{"formula": "low-density non-crystalline InGaZnO4 (mass density 5.53 g/cm³)", "case": "O atom (of a hydroxyl; neighbours Zn at 2.02 Å (which has 4 O), Zn at 2.06 Å (4 O), Zn at 2.10 Å (4 O); H at 0.972 Å; 0.97 Å from the defect) at interstitial H (charge -1; as a hydroxyl; nearest metals Zn at 2.4 Å, Zn at 2.5 Å, Zn at 2.6 Å, In at 3.3 Å and Ga at 3.4 Å)", "xc": "HSE06 on r2SCAN geometries", "remark": "such values missed their lab check; a learned potential made the glass; it may ionize in a larger cell; metals trap two of the electrons, and in HSE06 such forms are almost never as stable as charge +1; includes a lasting rearrangement of the glass", "C_Q(¹⁷O) [MHz]": -6.22, "quadrupole asymmetry parameter η": 0.41}